## BaP2Rh2 in I4/mmm, no. 139, r2SCAN structure
HSE06 + Boltzmann transport with a constant relaxation time results
remark: the same calculation in r2SCAN missed its lab check on Hall coefficients for a constant mean free path; a component's sign depends on the scattering that is assumed
ordinary Hall coefficient for B ∥ a and ω_cτ ≪ 1 at 295 K (R_H < 0 for electrons): 0.330 ×10⁻¹⁰ m³/C
low-field ordinary Hall coeff. (295 K, B ∥ c, n-type negative): -0.684 ×10⁻¹⁰ m³/C
direction-averaged ordinary low-field Hall coefficient R_H at 295 K (negative for electrons): -0.008 ×10⁻¹⁰ m³/C

## Sr2Bi3 in Pnna, r2SCAN structure, axes c < b < a
r2SCAN + spin-orbit coupling + Boltzmann transport with a constant relaxation time results
remark: the same calculation in r2SCAN missed its lab check on Hall coefficients for a constant mean free path; without dispersion, so weakly bound layers or chains may lie too far apart; so anisotropic that a polycrystal's value can lie far from the mean
ordinary Hall coefficient for B ∥ a and ω_cτ ≪ 1 at 295 K (R_H < 0 for electrons): 5.92 ×10⁻¹⁰ m³/C
normal Hall coefficient at 295 K (low field along b, negative for n-type conduction): -21.8 ×10⁻¹⁰ m³/C
low-field ordinary Hall coeff. (295 K, B ∥ c, n-type negative): -19.9 ×10⁻¹⁰ m³/C
direction-averaged ordinary low-field Hall coefficient R_H at 295 K (negative for electrons): -11.9 ×10⁻¹⁰ m³/C

## Mo6S8Sn Chevrel phase, r2SCAN structure
LAK + Boltzmann transport with a constant mean free path results
remark: the same calculation in r2SCAN missed its lab check; the mean Hall coefficient's sign depends on the scattering that is assumed
ordinary Hall coefficient for B ∥ a and ω_cτ ≪ 1 at 295 K (R_H < 0 for electrons): 2.29 ×10⁻¹⁰ m³/C
low-field ordinary Hall coeff. (295 K, B ∥ c, n-type negative): 3.38 ×10⁻¹⁰ m³/C
direction-averaged ordinary low-field Hall coefficient R_H at 295 K (negative for electrons): 2.65 ×10⁻¹⁰ m³/C

## monoclinic Bi2Pd, r2SCAN structure, axes b < c < a
r2SCAN + spin-orbit coupling + Boltzmann transport with a constant mean free path results
remark: the same calculation in r2SCAN missed its lab check
direction-averaged ordinary low-field Hall coefficient R_H at 295 K (negative for electrons): -0.778 ×10⁻¹⁰ m³/C

## InIrLi2 in F-43m, no. 216, r2SCAN structure
PBEsol + Boltzmann transport with a constant relaxation time results
remark: the same calculation in r2SCAN missed its lab check on Hall coefficients for a constant mean free path; the mean Hall coefficient's sign depends on the scattering that is assumed
ordinary R_H (295 K, B → 0): 0.446 ×10⁻¹⁰ m³/C

## Nb2OsB2 in P4/mnc, r2SCAN structure
r2SCAN + Boltzmann transport with a constant mean free path results
remark: this method missed its lab check; the bands' parts of the mean Hall coefficient nearly cancel, so unequal scattering could change even its sign
ordinary Hall coefficient for B ∥ a and ω_cτ ≪ 1 at 295 K (R_H < 0 for electrons): 5.08 ×10⁻¹⁰ m³/C
low-field ordinary Hall coeff. (295 K, B ∥ c, n-type negative): -5.32 ×10⁻¹⁰ m³/C
direction-averaged ordinary low-field Hall coefficient R_H at 295 K (negative for electrons): 1.61 ×10⁻¹⁰ m³/C

## CaZn5 in P6/mmm, no. 191, r2SCAN structure
r2SCAN + Boltzmann transport with a constant relaxation time results
remark: this method missed its lab check on Hall coefficients for a constant mean free path
ordinary Hall coefficient for B ∥ a and ω_cτ ≪ 1 at 295 K (R_H < 0 for electrons): 0.729 ×10⁻¹⁰ m³/C
low-field ordinary Hall coeff. (295 K, B ∥ c, n-type negative): 1.21 ×10⁻¹⁰ m³/C
direction-averaged ordinary low-field Hall coefficient R_H at 295 K (negative for electrons): 0.889 ×10⁻¹⁰ m³/C

## Al2BaGe2 in Pnma, no. 62, r2SCAN structure, axes b < a < c
r2SCAN + spin-orbit coupling + Boltzmann transport with a constant relaxation time results
remark: the same calculation in r2SCAN missed its lab check on Hall coefficients for a constant mean free path; its Fermi surface is small, so slight doping could change this greatly; the mean Hall coefficient's sign depends on the scattering that is assumed; so anisotropic that a polycrystal's value can lie far from the mean
ordinary Hall coefficient for B ∥ a and ω_cτ ≪ 1 at 295 K (R_H < 0 for electrons): -55.5 ×10⁻¹⁰ m³/C
normal Hall coefficient at 295 K (low field along b, negative for n-type conduction): -42.1 ×10⁻¹⁰ m³/C
low-field ordinary Hall coeff. (295 K, B ∥ c, n-type negative): -224 ×10⁻¹⁰ m³/C
direction-averaged ordinary low-field Hall coefficient R_H at 295 K (negative for electrons): -107 ×10⁻¹⁰ m³/C

## C2Cl5La4 in Immm, no. 71, r2SCAN structure, axes a < b < c
r2SCAN + spin-orbit coupling + Boltzmann transport with a constant mean free path results
remark: the same calculation in r2SCAN missed its lab check; without dispersion, so weakly bound layers or chains may lie too far apart; a component's sign depends on the scattering that is assumed; may not be converged; so anisotropic that a polycrystal's value can lie far from the mean; numerically unsure, as it hardly conducts in one direction
ordinary Hall coefficient for B ∥ a and ω_cτ ≪ 1 at 295 K (R_H < 0 for electrons): 56.0 ×10⁻¹⁰ m³/C
normal Hall coefficient at 295 K (low field along b, negative for n-type conduction): -44.9 ×10⁻¹⁰ m³/C
low-field ordinary Hall coeff. (295 K, B ∥ c, n-type negative): -11.7 ×10⁻¹⁰ m³/C
direction-averaged ordinary low-field Hall coefficient R_H at 295 K (negative for electrons): -0.198 ×10⁻¹⁰ m³/C

## GeSb3Zr5 in P63/mcm, no. 193, r2SCAN structure
PBEsol + Boltzmann transport with a constant relaxation time results
remark: the same calculation in r2SCAN missed its lab check on Hall coefficients for a constant mean free path
ordinary Hall coefficient for B ∥ a and ω_cτ ≪ 1 at 295 K (R_H < 0 for electrons): -24.3 ×10⁻¹⁰ m³/C
low-field ordinary Hall coeff. (295 K, B ∥ c, n-type negative): -11.7 ×10⁻¹⁰ m³/C
direction-averaged ordinary low-field Hall coefficient R_H at 295 K (negative for electrons): -20.1 ×10⁻¹⁰ m³/C

## NbNiP2 in Pnma, r2SCAN structure, axes b < a < c
r2SCAN + spin-orbit coupling + Boltzmann transport with a constant relaxation time results
remark: the same calculation in r2SCAN missed its lab check on Hall coefficients for a constant mean free path
ordinary Hall coefficient for B ∥ a and ω_cτ ≪ 1 at 295 K (R_H < 0 for electrons): 13.3 ×10⁻¹⁰ m³/C
normal Hall coefficient at 295 K (low field along b, negative for n-type conduction): 2.62 ×10⁻¹⁰ m³/C
low-field ordinary Hall coeff. (295 K, B ∥ c, n-type negative): 1.03 ×10⁻¹⁰ m³/C
direction-averaged ordinary low-field Hall coefficient R_H at 295 K (negative for electrons): 5.64 ×10⁻¹⁰ m³/C

## HfOs2 in P63/mmc, no. 194, r2SCAN structure
r2SCAN + Boltzmann transport with a constant mean free path results
remark: this method missed its lab check; the bands' parts of the mean Hall coefficient nearly cancel, so unequal scattering could change even its sign
ordinary Hall coefficient for B ∥ a and ω_cτ ≪ 1 at 295 K (R_H < 0 for electrons): 0.348 ×10⁻¹⁰ m³/C
low-field ordinary Hall coeff. (295 K, B ∥ c, n-type negative): -3.65 ×10⁻¹⁰ m³/C
direction-averaged ordinary low-field Hall coefficient R_H at 295 K (negative for electrons): -0.983 ×10⁻¹⁰ m³/C

## Ge3IrLa in I4mm, no. 107, r2SCAN structure
r2SCAN + Boltzmann transport with a constant mean free path results
remark: this method missed its lab check; the bands' parts of the mean Hall coefficient nearly cancel, so unequal scattering could change even its sign
ordinary Hall coefficient for B ∥ a and ω_cτ ≪ 1 at 295 K (R_H < 0 for electrons): 1.97 ×10⁻¹⁰ m³/C
low-field ordinary Hall coeff. (295 K, B ∥ c, n-type negative): 0.917 ×10⁻¹⁰ m³/C
direction-averaged ordinary low-field Hall coefficient R_H at 295 K (negative for electrons): 1.62 ×10⁻¹⁰ m³/C

## lanthanum tritelluride in Cmcm, no. 63, r2SCAN structure, axes a < c < b
LAK + Boltzmann transport with a constant mean free path results
remark: the same calculation in r2SCAN missed its lab check; without dispersion, so weakly bound layers or chains may lie too far apart; may not be converged; so anisotropic that a polycrystal's value can lie far from the mean; numerically unsure, as it hardly conducts in one direction
ordinary Hall coefficient for B ∥ a and ω_cτ ≪ 1 at 295 K (R_H < 0 for electrons): -6.76 ×10⁻¹⁰ m³/C
normal Hall coefficient at 295 K (low field along b, negative for n-type conduction): 0.026 ×10⁻¹⁰ m³/C
low-field ordinary Hall coeff. (295 K, B ∥ c, n-type negative): -6.78 ×10⁻¹⁰ m³/C
direction-averaged ordinary low-field Hall coefficient R_H at 295 K (negative for electrons): -4.50 ×10⁻¹⁰ m³/C

## Lu2Ir3Si5 in Ibam, r2SCAN structure, axes c < a < b
HSE06 + Boltzmann transport with a constant relaxation time results
remark: the same calculation in r2SCAN missed its lab check on Hall coefficients for a constant mean free path
ordinary Hall coefficient for B ∥ a and ω_cτ ≪ 1 at 295 K (R_H < 0 for electrons): 9.74 ×10⁻¹⁰ m³/C
normal Hall coefficient at 295 K (low field along b, negative for n-type conduction): -0.725 ×10⁻¹⁰ m³/C
low-field ordinary Hall coeff. (295 K, B ∥ c, n-type negative): 8.59 ×10⁻¹⁰ m³/C
direction-averaged ordinary low-field Hall coefficient R_H at 295 K (negative for electrons): 5.87 ×10⁻¹⁰ m³/C

## BaCuN in C2/c, no. 15, r2SCAN structure, axes b < c < a
PBEsol + Boltzmann transport with a constant mean free path results
remark: the same calculation in r2SCAN missed its lab check; its Fermi surface is small, so slight doping could change this greatly; it has a gap, or nearly one, in some functional, so may be no metal; so anisotropic that a polycrystal's value can lie far from the mean
direction-averaged ordinary low-field Hall coefficient R_H at 295 K (negative for electrons): -40.7 ×10⁻¹⁰ m³/C

## Zr5Sn3Se in P63/mcm, r2SCAN structure
r2SCAN + Boltzmann transport with a constant mean free path results
remark: this method missed its lab check; the mean Hall coefficient's sign depends on the scattering that is assumed; the bands' parts of the mean Hall coefficient nearly cancel, so unequal scattering could change even its sign; so anisotropic that a polycrystal's value can lie far from the mean
ordinary Hall coefficient for B ∥ a and ω_cτ ≪ 1 at 295 K (R_H < 0 for electrons): 1.79 ×10⁻¹⁰ m³/C
low-field ordinary Hall coeff. (295 K, B ∥ c, n-type negative): -8.13 ×10⁻¹⁰ m³/C
direction-averaged ordinary low-field Hall coefficient R_H at 295 K (negative for electrons): -1.52 ×10⁻¹⁰ m³/C

## CaCdGe in P-62m, no. 189, r2SCAN structure
HSE06 + Boltzmann transport with a constant relaxation time results
remark: the same calculation in r2SCAN missed its lab check on Hall coefficients for a constant mean free path; its Fermi surface is small, so slight doping could change this greatly; this method found a gap on its coarse mesh, which may be false; a component's sign depends on the scattering that is assumed
ordinary Hall coefficient for B ∥ a and ω_cτ ≪ 1 at 295 K (R_H < 0 for electrons): -49.5 ×10⁻¹⁰ m³/C
low-field ordinary Hall coeff. (295 K, B ∥ c, n-type negative): -219 ×10⁻¹⁰ m³/C
direction-averaged ordinary low-field Hall coefficient R_H at 295 K (negative for electrons): -106 ×10⁻¹⁰ m³/C

## In11Sr3 in Immm, no. 71, r2SCAN structure, axes a < b < c
r2SCAN + spin-orbit coupling + Boltzmann transport with a constant mean free path results
remark: the same calculation in r2SCAN missed its lab check; a component's sign depends on the scattering that is assumed
ordinary Hall coefficient for B ∥ a and ω_cτ ≪ 1 at 295 K (R_H < 0 for electrons): 1.57 ×10⁻¹⁰ m³/C
normal Hall coefficient at 295 K (low field along b, negative for n-type conduction): 3.85 ×10⁻¹⁰ m³/C
low-field ordinary Hall coeff. (295 K, B ∥ c, n-type negative): -3.33 ×10⁻¹⁰ m³/C
direction-averaged ordinary low-field Hall coefficient R_H at 295 K (negative for electrons): 0.700 ×10⁻¹⁰ m³/C

## Os2Zr in P63/mmc, no. 194, r2SCAN structure
r2SCAN + Boltzmann transport with a constant relaxation time results
remark: this method missed its lab check on Hall coefficients for a constant mean free path
ordinary Hall coefficient for B ∥ a and ω_cτ ≪ 1 at 295 K (R_H < 0 for electrons): 2.47 ×10⁻¹⁰ m³/C
low-field ordinary Hall coeff. (295 K, B ∥ c, n-type negative): -6.81 ×10⁻¹⁰ m³/C
direction-averaged ordinary low-field Hall coefficient R_H at 295 K (negative for electrons): -0.623 ×10⁻¹⁰ m³/C

## Al3CZr5 in P63/mcm, no. 193, r2SCAN structure
r2SCAN + Boltzmann transport with a constant relaxation time results
remark: this method missed its lab check on Hall coefficients for a constant mean free path; so anisotropic that a polycrystal's value can lie far from the mean
ordinary Hall coefficient for B ∥ a and ω_cτ ≪ 1 at 295 K (R_H < 0 for electrons): -4.36 ×10⁻¹⁰ m³/C
low-field ordinary Hall coeff. (295 K, B ∥ c, n-type negative): 11.9 ×10⁻¹⁰ m³/C
direction-averaged ordinary low-field Hall coefficient R_H at 295 K (negative for electrons): 1.07 ×10⁻¹⁰ m³/C

## cubic perovskite BaNbO3, r2SCAN structure
PBEsol + Boltzmann transport with a constant relaxation time results
remark: the same calculation in r2SCAN missed its lab check on Hall coefficients for a constant mean free path
ordinary R_H (295 K, B → 0): -3.18 ×10⁻¹⁰ m³/C

## AlLi2Rh in F-43m, no. 216, r2SCAN structure
r2SCAN + Boltzmann transport with a constant mean free path results
remark: this method missed its lab check; the mean Hall coefficient's sign depends on the scattering that is assumed; the bands' parts of the mean Hall coefficient nearly cancel, so unequal scattering could change even its sign
ordinary R_H (295 K, B → 0): -0.237 ×10⁻¹⁰ m³/C

## MgPPd5 in P4/mmm, no. 123, r2SCAN structure
r2SCAN + spin-orbit coupling + Boltzmann transport with a constant mean free path results
remark: the same calculation in r2SCAN missed its lab check; the mean Hall coefficient's sign depends on the scattering that is assumed
ordinary Hall coefficient for B ∥ a and ω_cτ ≪ 1 at 295 K (R_H < 0 for electrons): 5.71 ×10⁻¹⁰ m³/C
low-field ordinary Hall coeff. (295 K, B ∥ c, n-type negative): 0.000 ×10⁻¹⁰ m³/C
direction-averaged ordinary low-field Hall coefficient R_H at 295 K (negative for electrons): 3.80 ×10⁻¹⁰ m³/C

## NiSb3Zr5 in P63/mcm, no. 193, r2SCAN structure
HSE06 + Boltzmann transport with a constant mean free path results
remark: the same calculation in r2SCAN missed its lab check; the mean Hall coefficient's sign depends on the scattering that is assumed; so anisotropic that a polycrystal's value can lie far from the mean
ordinary Hall coefficient for B ∥ a and ω_cτ ≪ 1 at 295 K (R_H < 0 for electrons): 2.76 ×10⁻¹⁰ m³/C
low-field ordinary Hall coeff. (295 K, B ∥ c, n-type negative): 9.58 ×10⁻¹⁰ m³/C
direction-averaged ordinary low-field Hall coefficient R_H at 295 K (negative for electrons): 5.03 ×10⁻¹⁰ m³/C

## triplatinum tetroxide in Pm-3n, no. 223, r2SCAN structure
LAK + Boltzmann transport with a constant relaxation time results
remark: the same calculation in r2SCAN missed its lab check on Hall coefficients for a constant mean free path
ordinary R_H (295 K, B → 0): 2.46 ×10⁻¹⁰ m³/C

## Pd5Ti3 in P4/mmm, no. 123, r2SCAN structure
LAK + Boltzmann transport with a constant mean free path results
remark: the same calculation in r2SCAN missed its lab check; the lattice has imaginary phonons at 295 K in one or more functionals; the mean Hall coefficient's sign depends on the scattering that is assumed; so anisotropic that a polycrystal's value can lie far from the mean
ordinary Hall coefficient for B ∥ a and ω_cτ ≪ 1 at 295 K (R_H < 0 for electrons): -0.277 ×10⁻¹⁰ m³/C
low-field ordinary Hall coeff. (295 K, B ∥ c, n-type negative): 1.06 ×10⁻¹⁰ m³/C
direction-averaged ordinary low-field Hall coefficient R_H at 295 K (negative for electrons): 0.169 ×10⁻¹⁰ m³/C

## In7K2Sr in Cmcm, no. 63, r2SCAN structure, axes a < b < c
PBEsol + Boltzmann transport with a constant relaxation time results
remark: the same calculation in r2SCAN missed its lab check on Hall coefficients for a constant mean free path
ordinary Hall coefficient for B ∥ a and ω_cτ ≪ 1 at 295 K (R_H < 0 for electrons): -5.96 ×10⁻¹⁰ m³/C
normal Hall coefficient at 295 K (low field along b, negative for n-type conduction): 13.7 ×10⁻¹⁰ m³/C
low-field ordinary Hall coeff. (295 K, B ∥ c, n-type negative): 10.2 ×10⁻¹⁰ m³/C
direction-averaged ordinary low-field Hall coefficient R_H at 295 K (negative for electrons): 5.98 ×10⁻¹⁰ m³/C

## bcc potassium metal
RPBE + Boltzmann transport with electron-phonon scattering results
remark: the same calculation in r2SCAN missed its lab check on Hall coefficients for a constant mean free path
ordinary R_H (295 K, B → 0): -5.01 ×10⁻¹⁰ m³/C
Hall mobility limited by electron-phonon scattering at T = 295 K: 66 cm2/V·s

## CoGa8Lu2 in P4/mmm, no. 123, r2SCAN structure
r2SCAN + spin-orbit coupling + Boltzmann transport with a constant mean free path results
remark: the same calculation in r2SCAN missed its lab check; so anisotropic that a polycrystal's value can lie far from the mean
ordinary Hall coefficient for B ∥ a and ω_cτ ≪ 1 at 295 K (R_H < 0 for electrons): -2.27 ×10⁻¹⁰ m³/C
low-field ordinary Hall coeff. (295 K, B ∥ c, n-type negative): -3.38 ×10⁻¹⁰ m³/C
direction-averaged ordinary low-field Hall coefficient R_H at 295 K (negative for electrons): -2.64 ×10⁻¹⁰ m³/C

## AuTl2 in I4/mcm, no. 140, r2SCAN structure
r2SCAN + spin-orbit coupling + Boltzmann transport with a constant relaxation time results
remark: the same calculation in r2SCAN missed its lab check on Hall coefficients for a constant mean free path
ordinary Hall coefficient for B ∥ a and ω_cτ ≪ 1 at 295 K (R_H < 0 for electrons): -2.46 ×10⁻¹⁰ m³/C
low-field ordinary Hall coeff. (295 K, B ∥ c, n-type negative): 0.494 ×10⁻¹⁰ m³/C
direction-averaged ordinary low-field Hall coefficient R_H at 295 K (negative for electrons): -1.48 ×10⁻¹⁰ m³/C

## TiAl3-type Pd3Ta, r2SCAN structure
r2SCAN + spin-orbit coupling + Boltzmann transport with a constant relaxation time results
remark: the same calculation in r2SCAN missed its lab check on Hall coefficients for a constant mean free path
ordinary Hall coefficient for B ∥ a and ω_cτ ≪ 1 at 295 K (R_H < 0 for electrons): 1.70 ×10⁻¹⁰ m³/C
low-field ordinary Hall coeff. (295 K, B ∥ c, n-type negative): 3.77 ×10⁻¹⁰ m³/C
direction-averaged ordinary low-field Hall coefficient R_H at 295 K (negative for electrons): 2.39 ×10⁻¹⁰ m³/C